{"compound": "Sn2TiO4", "space_group": "P42/mbc, No. 135", "system": "substitutional As impurity at the Ti site, 1 in 4", "method": "BLYP", "theoretical energy gap between occupied and unoccupied states [eV]": 0.000}
{"compound": "Mo4SSe6Te", "space_group": "P3m1, No. 156", "system": "neutral Se self-interstitial, 48-atom cell", "method": "DFT (LDA)", "remark": "doubtful: the cells may differ in a second way, such as a distortion that only some of them made, so their differences needn't come from the stated change", "theoretical energy gap between occupied and unoccupied states [eV]": 0.089}
{"compound": "TiZrTaSe6", "system": "substitutional Co impurity at the Ti site in a sheet, 1 in 4", "method": "DFT-PBEsol", "theoretical energy gap between occupied and unoccupied states [eV]": 0.000}
{"compound": "CoAlCl6", "system": "neutral Cl vacancy in a sheet, 32-atom cell", "method": "DFT-PBEsol", "theoretical energy gap between occupied and unoccupied states [eV]": 0.106}